## CuTe, sheet
PBE results
lattice parameter along the a axis: 3.247 Å
unit-cell parameter b: 4.053 Å
average nearest-neighbour interatomic distance: 2.611 Å
z$_{max}$ − z$_{min}$ of the atomic positions: 3.841 Å

## Lu2Ge2O5 in P-3m1
PBE results
lattice parameter along the a axis: 3.402 Å
ρ$_{calc}$: 6.973 g/cm^3
average nearest-neighbour interatomic distance: 2.272 Å
smallest first-neighbour distance of germanium: 2.399 Å
first-shell Ge bond distance (max.): 2.425 Å

## MgTe in Fm-3m, +2% uniaxial strain along [111]
PBE+D3(BJ) results
lattice parameter along the a axis: 5.895 Å
ρ$_{calc}$: 4.928 g/cm^3
average nearest-neighbour interatomic distance: 2.947 Å
smallest first-neighbour distance of tellurium: 2.947 Å
first-shell Te bond distance (max.): 2.947 Å
average transverse strain: -0.470 %
experiment: unstrained MgTe (phase not stated): density = 3.86 g/cm³

## NiO$_8$ICl in R3
r²SCAN+rVV10 results
lattice parameter along the a axis: 4.927 Å
lattice parameter c: 21.43 Å
ρ$_{calc}$: 3.859 g/cm^3
average nearest-neighbour interatomic distance: 1.644 Å

## tetragonal Li2TiMoO6 (lithium titanium molybdenum oxide) in P4/mmm
PBE results
lattice parameter along the a axis: 3.851 Å
lattice parameter c: 7.735 Å
ρ$_{calc}$: 3.672 g/cm^3
average nearest-neighbour interatomic distance: 1.990 Å

## BaSrZr$_2$O$_6$ in P4/mmm
PBEsol results
lattice parameter along the a axis: 4.158 Å
lattice parameter c: 8.314 Å
ρ$_{calc}$: 5.817 g/cm^3
average nearest-neighbour interatomic distance: 2.242 Å
smallest first-neighbour distance of oxygen: 2.052 Å
first-shell O bond distance (max.): 2.105 Å

## TaNbAsP in Imm2
PBE results
lattice parameter along the a axis: 3.375 Å
unit-cell parameter b: 3.435 Å
lattice parameter c: 11.58 Å
ρ$_{calc}$: 9.392 g/cm^3
average nearest-neighbour interatomic distance: 2.562 Å
smallest first-neighbour distance of tantalum: 2.569 Å

## Ti$_2$Fe$_4$SnC in P4/mmm, under an applied pressure of 8 GPa
PBEsol results
lattice parameter along the a axis: 3.935 Å
lattice parameter c: 5.724 Å
ρ$_{calc}$: 8.429 g/cm^3
average nearest-neighbour interatomic distance: 2.393 Å
smallest first-neighbour distance of tin: 2.521 Å
first-shell Sn bond distance (max.): 2.862 Å

## WNb$_2$ in P$\bar{3}$m1, +0.5% (0001) biaxial strain
PBE results
lattice parameter along the a axis: 4.624 Å
lattice parameter c: 2.809 Å
ρ$_{calc}$: 11.80 g/cm^3
average nearest-neighbour interatomic distance: 2.809 Å
smallest first-neighbour distance of niobium: 2.809 Å
first-shell Nb bond distance (max.): 2.830 Å

## SbVS$_4$ in P3m1, -2% (0001) biaxial strain
PBE+D3(BJ) results
lattice parameter along the a axis: 3.399 Å
lattice parameter c: 11.60 Å
ρ$_{calc}$: 4.307 g/cm^3
average nearest-neighbour interatomic distance: 2.480 Å
smallest first-neighbour distance of antimony: 2.571 Å
first-shell Sb bond distance (max.): 2.572 Å

## MgCd$_2$ZnSe$_4$ in Amm2, [100] axis strained uniaxially by -2.4%
PBEsol results
lattice parameter along the a axis: 4.094 Å
unit-cell parameter b: 8.410 Å
lattice parameter c: 12.05 Å
ρ$_{calc}$: 5.044 g/cm^3
average nearest-neighbour interatomic distance: 2.517 Å
smallest first-neighbour distance of cadmium: 2.609 Å

## ScTaO4 in P-4m2, at 4.5 GPa
PBEsol results
lattice parameter along the a axis: 3.463 Å
lattice parameter c: 5.080 Å
ρ$_{calc}$: 7.902 g/cm^3
average nearest-neighbour interatomic distance: 2.009 Å